Crystal & System & Method & Remark & k$_B$ T² d ln k/dT for the reaction from the adsorbed state at 250 °C [eV] & lg(k/s⁻¹) for the reaction starting from the adsorbed state, 250 °C \\
\hline
a-SiO$_2$ slab with 4.1 surface OH per nm² & reaction O-H* + Ru(EtCp)(dmpd) → O-Ru(EtCp)* + Hdmpd (Ru(EtCp)(dmpd) = (2,4-dimethylpentadienyl)(ethylcyclopentadienyl)ruthenium) at a full inhibitor layer of acetic acid (bound by AcOH + OH* → C2H3O2* + H2O; 3.4 per nm²), cell footprint 1.45 nm², gas pressure set to 10 Pa & transition-state theory on ωB97M-V//r²SCAN+rVV10 & not checked against measurements; crowded by its periodic images; from a constrained structure, not a true saddle; one patch of a glass that a learned potential made; the slab has a lower form; with estimated vibrations & 1.78 & -3.8 \\